First-principles data

| formula | space group | functional | electrons per atom (filled shells, La 5d) | band centre from the Fermi level (filled shells, La 5d) [eV] | electrons per atom (filled shells, La 4f) | band centre from the Fermi level (filled shells, La 4f) [eV] | electrons per atom (filled shells, Ga 4s) | band centre from the Fermi level (filled shells, Ga 4s) [eV] |
|---|---|---|---|---|---|---|---|---|
| La3Mg2Ga4 | C2/m | r2SCAN | 2.2 | -1.66 | 0.1 | -1.08 | 1.2 | -6.07 |